crystal  space group  method  result  expt.
K<sub>6</sub>NiSi<sub>2</sub>O<sub>8</sub>  No. 2  r²SCAN+U shifted to the HSE06 gap  n<sub>∞</sub> 1.59; electronic contribution to the dielectric constant 2.52; index of refraction at 589 nm 1.60; zero-frequency electronic birefringence Δn(0) 0.065; birefringence (λ = 589 nm) 0.074; V<sub>d</sub> 47  -
C<sub>13</sub>H<sub>22</sub>N<sub>2</sub>O<sub>2</sub>  No. 2  r²SCAN+rVV10 shifted to the HSE06 gap  n<sub>∞</sub> 1.62; electronic contribution to the dielectric constant 2.63; index of refraction at 589 nm 1.64; zero-frequency electronic birefringence Δn(0) 0.098; birefringence (λ = 589 nm) 0.104; V<sub>d</sub> 58  -
Hg<sub>2</sub>SiTe<sub>4</sub>  No. 121  r²SCAN shifted to the HSE06 gap + SOC  n<sub>∞</sub> 3.14; electronic contribution to the dielectric constant 9.87; index of refraction at 589 nm 3.80; zero-frequency electronic birefringence Δn(0) 0.061; birefringence (λ = 589 nm) 0.034; lowest photon energy with direct absorption coefficient α<sub>dir</sub> ≥ 1 μm⁻¹ 1.34 eV  -
Na<sub>2</sub>BO<sub>2</sub>(OH)  No. 62  r²SCAN shifted to the HSE06 gap  n<sub>∞</sub> 1.51; electronic contribution to the dielectric constant 2.28; index of refraction at 589 nm 1.52; zero-frequency electronic birefringence Δn(0) 0.079; birefringence (λ = 589 nm) 0.082; V<sub>d</sub> 67  -
SrCo<sub>3</sub>O(PO<sub>4</sub>)<sub>3</sub>  No. 11  r²SCAN+U shifted to the HSE06 gap  n<sub>∞</sub> 1.99; electronic contribution to the dielectric constant 3.95; index of refraction at 589 nm 2.16; zero-frequency electronic birefringence Δn(0) 0.073; birefringence (λ = 589 nm) 0.178; lowest photon energy with direct absorption coefficient α<sub>dir</sub> ≥ 1 μm⁻¹ 2.41 eV  -
Zr3N4  Pnma  r²SCAN shifted to the HSE06 gap  n<sub>∞</sub> 2.97; electronic contribution to the dielectric constant 8.82; index of refraction at 589 nm 3.31; zero-frequency electronic birefringence Δn(0) 0.148; birefringence (λ = 589 nm) 0.265; lowest photon energy with direct absorption coefficient α<sub>dir</sub> ≥ 1 μm⁻¹ 2.18 eV  Zr3N4 (phase not stated): refractive index = 3.2
Eu2BiInO7  Imma  r²SCAN shifted to the HSE06 gap  n<sub>∞</sub> 2.14; electronic contribution to the dielectric constant 4.60; index of refraction at 589 nm 2.28; zero-frequency electronic birefringence Δn(0) 0.068; birefringence (λ = 589 nm) 0.079; lowest photon energy with direct absorption coefficient α<sub>dir</sub> ≥ 1 μm⁻¹ 2.40 eV  -
NpCm<sub>2</sub>O<sub>6</sub>  No. 164  r²SCAN shifted to the HSE06 gap  n<sub>∞</sub> 2.50; electronic contribution to the dielectric constant 6.24; index of refraction at 589 nm 2.65; zero-frequency electronic birefringence Δn(0) 0.261; birefringence (λ = 589 nm) 1.172; lowest photon energy with direct absorption coefficient α<sub>dir</sub> ≥ 1 μm⁻¹ 1.98 eV  -
Ag3ZnF8  Cm  r²SCAN shifted to the HSE06 gap  n<sub>∞</sub> 2.13; electronic contribution to the dielectric constant 4.53; index of refraction at 589 nm 2.82; zero-frequency electronic birefringence Δn(0) 0.841; birefringence (λ = 589 nm) 1.664; lowest photon energy with direct absorption coefficient α<sub>dir</sub> ≥ 1 μm⁻¹ 2.26 eV  -
CsLiTiF<sub>6</sub>  No. 60  r²SCAN shifted to the HSE06 gap  n<sub>∞</sub> 1.52; electronic contribution to the dielectric constant 2.30; index of refraction at 589 nm 1.53; zero-frequency electronic birefringence Δn(0) 0.015; birefringence (λ = 589 nm) 0.017; V<sub>d</sub> 57  -
Ba<sub>2</sub>CaPd<sub>3</sub>O<sub>6</sub>  No. 69  r²SCAN shifted to the HSE06 gap  n<sub>∞</sub> 2.23; electronic contribution to the dielectric constant 4.97; index of refraction at 589 nm 2.32; zero-frequency electronic birefringence Δn(0) 0.067; birefringence (λ = 589 nm) 0.080; V<sub>d</sub> 17  -
Rb<sub>2</sub>Pu(PO<sub>4</sub>)<sub>2</sub>  No. 147  r²SCAN shifted to the HSE06 gap  n<sub>∞</sub> 1.62; electronic contribution to the dielectric constant 2.62; index of refraction at 589 nm 1.64; zero-frequency electronic birefringence Δn(0) 0.012; birefringence (λ = 589 nm) 0.012; V<sub>d</sub> 33  -
SrGeIrO<sub>6</sub>  No. 163  r²SCAN shifted to the HSE06 gap  n<sub>∞</sub> 2.33; electronic contribution to the dielectric constant 5.43; index of refraction at 589 nm 3.03; zero-frequency electronic birefringence Δn(0) 0.363; birefringence (λ = 589 nm) 1.637; lowest photon energy with direct absorption coefficient α<sub>dir</sub> ≥ 1 μm⁻¹ 1.86 eV  -
SrSn<sub>2</sub>Te<sub>3</sub>  No. 71  r²SCAN+rVV10 shifted to the HSE06 gap  n<sub>∞</sub> 4.28; electronic contribution to the dielectric constant 18.3; index of refraction at 589 nm 4.46; zero-frequency electronic birefringence Δn(0) 0.941; birefringence (λ = 589 nm) 1.921; lowest photon energy with direct absorption coefficient α<sub>dir</sub> ≥ 1 μm⁻¹ 1.07 eV  -
CoV<sub>5</sub>(PO<sub>4</sub>)<sub>6</sub>  No. 1  r²SCAN+U shifted to the HSE06 gap  n<sub>∞</sub> 2.20; electronic contribution to the dielectric constant 4.82; index of refraction at 589 nm 2.08; zero-frequency electronic birefringence Δn(0) 0.606; birefringence (λ = 589 nm) 0.109; lowest photon energy with direct absorption coefficient α<sub>dir</sub> ≥ 1 μm⁻¹ 0.70 eV  -
CdV<sub>2</sub>O<sub>4</sub>  No. 88  r²SCAN+U shifted to the HSE06 gap  n<sub>∞</sub> 2.12; electronic contribution to the dielectric constant 4.48; index of refraction at 589 nm 2.20; zero-frequency electronic birefringence Δn(0) 0.076; birefringence (λ = 589 nm) 0.110; V<sub>d</sub> 13  -
Rb<sub>3</sub>Lu(BO<sub>3</sub>)<sub>2</sub>  No. 164  r²SCAN shifted to the HSE06 gap  n<sub>∞</sub> 1.66; electronic contribution to the dielectric constant 2.76; index of refraction at 589 nm 1.68; zero-frequency electronic birefringence Δn(0) 0.040; birefringence (λ = 589 nm) 0.042; V<sub>d</sub> 58  -
RbHgIrCl<sub>6</sub>  No. 149  r²SCAN+rVV10 shifted to the HSE06 gap  n<sub>∞</sub> 1.89; electronic contribution to the dielectric constant 3.55; index of refraction at 589 nm 1.95; zero-frequency electronic birefringence Δn(0) 0.112; birefringence (λ = 589 nm) 0.152; V<sub>d</sub> 16  -
RaSr<sub>2</sub>(PO<sub>4</sub>)<sub>2</sub>  No. 166  r²SCAN shifted to the HSE06 gap  n<sub>∞</sub> 1.73; electronic contribution to the dielectric constant 2.99; index of refraction at 589 nm 1.74; zero-frequency electronic birefringence Δn(0) 0.003; birefringence (λ = 589 nm) 0.003; V<sub>d</sub> 72  -
La<sub>3</sub>BeSbS<sub>7</sub>  No. 173  r²SCAN shifted to the HSE06 gap  n<sub>∞</sub> 2.68; electronic contribution to the dielectric constant 7.18; index of refraction at 589 nm 2.93; zero-frequency electronic birefringence Δn(0) 0.007; birefringence (λ = 589 nm) 0.013; lowest photon energy with direct absorption coefficient α<sub>dir</sub> ≥ 1 μm⁻¹ 2.59 eV  -
BaSrCu<sub>2</sub>S<sub>2</sub>F<sub>2</sub>  No. 99  r²SCAN shifted to the HSE06 gap  n<sub>∞</sub> 2.22; electronic contribution to the dielectric constant 4.91; index of refraction at 589 nm 2.33; zero-frequency electronic birefringence Δn(0) 0.123; birefringence (λ = 589 nm) 0.169; V<sub>d</sub> 13  -
C<sub>24</sub>H<sub>10</sub>N<sub>2</sub>Na<sub>2</sub>O<sub>18</sub>Zn<sub>4</sub>  No. 12  r²SCAN+rVV10 shifted to the HSE06 gap  n<sub>∞</sub> 1.75; electronic contribution to the dielectric constant 3.07; index of refraction at 589 nm 1.79; zero-frequency electronic birefringence Δn(0) 0.265; birefringence (λ = 589 nm) 0.304; V<sub>d</sub> 24  -
SrAgSbS<sub>3</sub>  No. 11  r²SCAN shifted to the HSE06 gap  n<sub>∞</sub> 2.84; electronic contribution to the dielectric constant 8.08; index of refraction at 589 nm 3.24; zero-frequency electronic birefringence Δn(0) 0.169; birefringence (λ = 589 nm) 0.286; lowest photon energy with direct absorption coefficient α<sub>dir</sub> ≥ 1 μm⁻¹ 2.04 eV  -
ordered Hg<sub>0.125</sub>Cd<sub>0.875</sub>Te  No. 216  r²SCAN shifted to the HSE06 gap + SOC  n<sub>∞</sub> 2.79; electronic contribution to the dielectric constant 7.77; index of refraction at 589 nm 3.09; lowest photon energy with direct absorption coefficient α<sub>dir</sub> ≥ 1 μm⁻¹ 1.10 eV; calculated absorption edge offset above E<sub>g</sub> 0.08 eV; lowest photon energy with direct absorption coefficient α<sub>dir</sub> ≥ 10 μm⁻¹ 2.36 eV  -